Calculated properties

Task: estimate the DFT-r2SCAN result for AlScLa$_2$ (P4mm, #99).
Answer: plasma frequency 3.02 eV, rms Fermi velocity 3.46 ×10⁵ m/s, resistivity times mean free path 21.8 ×10⁻¹⁶ Ω m², lowest plasma frequency 1.28 eV, highest plasma frequency 3.59 eV and resistivity times mean free path along best axis 15.9 ×10⁻¹⁶ Ω m²

Task: estimate the DFT-r2SCAN result for SrAg2V4O12 (P4/nbm).
Answer: electron density of states mass 13 m_e, effective density of conduction states at 300 K 1.2e+21 per cm³, distance to the next conduction band 0.00 eV, hole mass 9.0 m_e, hole density of states mass 7.0 m_e and effective density of valence states at 300 K 4.6e+20 per cm³

Q: What does DFT-r2SCAN give for CrMg$_2$BaH$_8$ (P$\bar{3}$m1, #164)?
A: The density is 3.08 g/cm³.

Task: estimate the DFT-r2SCAN result for Rb$_4$PoO$_5$ (P$\bar{1}$, #2).
Answer: mean Bader basin volume (Rb) 25.7 Å³, mean Bader basin volume (Po) 12.8 Å³ and mean Bader basin volume (O) 16.8 Å³

Task: estimate the DFT-r2SCAN result for MgZnAl3 (P21/m).
Answer: width of hyperbolic range 0.00 eV and mean interband ε2 from 800 to 2500 nm 93

Q: What does r²SCAN+U give for PuULi$_2$F$_8$ (I$\bar{4}$, #82)?
A: The calculated least direct gap is 0.24 eV and the calculated band gap with spin-orbit coupling is 0.25 eV.

Q: What does DFT-r2SCAN give for RhNa$_2$TeO$_6$ (R3, #146)?
A: The calculated least direct gap is 0.61 eV and the calculated band gap with spin-orbit coupling is 0.60 eV.

Task: estimate the DFT-r2SCAN result for In$_3$Sr (Cmcm, #63).
Answer: unscreened plasma energy of free electrons 4.89 eV, least unscreened plasma energy over polarisations 1.78 eV, lowest plasmon 10.82 eV, plasmonic quality −ε1/ε2 at 633 nm 0.55, sunlight absorbed by an opaque piece 31 % and daylight through a 10 nm film 22 %

Q: What does r²SCAN+rVV10 give for Ca$_2$BaAs$_2$ (P$\bar{3}$m1, #164)?
A: The bulk over shear modulus is 1.73, the longitudinal sound speed is 4.35 km/s, the transverse sound speed is 2.48 km/s, the mean sound speed is 2.76 km/s, the Debye temperature is 257 K and the minimum lattice thermal conductivity is 0.51 W/(m K).

Q: What does r²SCAN+U+rVV10 give for NiClF$_3$ (P1, #1)?
A: The hole mass (at 15° from the normal to the ab plane) is 6.0 m_e, the hole mass (at 18° from b) is 12 m_e and the hole mass (at 12° from the normal to the bc plane) is 41 m_e.

Task: estimate the DFT-r2SCAN result for Sc4GaAsSe2 (P2/m).
Answer: resistivity times mean free path along worst axis 42.3 ×10⁻¹⁶ Ω m²

Task: estimate the DFT-r2SCAN result for RhCaGe$_3$ (Cmmm, #65).
Answer: resistivity times mean free path along worst axis 28.8 ×10⁻¹⁶ Ω m²